r2SCAN+rVV10 predicts that C$_{5}$H$_{8}$S$_{2}$ (P2$_{1}$/c) has a shear modulus μ of 7.7 GPa, a Young's modulus of 19.3 GPa, a Poisson's coefficient ν of 0.25, a ρ$_{calc}$ of 1.52 g cm⁻³, a bulk modulus (K) of 12.6 GPa and a universal anisotropy factor A$_{U}$ of 0.62.

r²SCAN gives Sc$_{2}$PdCuGa$_{4}$ (Amm2) a shear modulus μ of 64.9 GPa, a Young's modulus of 163 GPa, a Poisson's coefficient ν of 0.26, a ρ$_{calc}$ of 6.86 g cm⁻³, a bulk modulus (K) of 113 GPa and a universal anisotropy factor A$_{U}$ of 0.48.

r²SCAN gives SrRu$_{2}$GeP (I4mm) a shear modulus μ of 62.8 GPa, a Young's modulus of 152 GPa, a Poisson's coefficient ν of 0.21, a ρ$_{calc}$ of 7.08 g cm⁻³, a bulk modulus (K) of 73.6 GPa and a universal anisotropy factor A$_{U}$ of 1.3.

r²SCAN gives Ca$_{4}$ScSn$_{3}$ (I4/mcm) a shear modulus μ of 21.8 GPa, a Young's modulus of 55.5 GPa, a Poisson's coefficient ν of 0.27, a ρ$_{calc}$ of 3.99 g cm⁻³, a bulk modulus (K) of 39.7 GPa and a universal anisotropy factor A$_{U}$ of 0.91.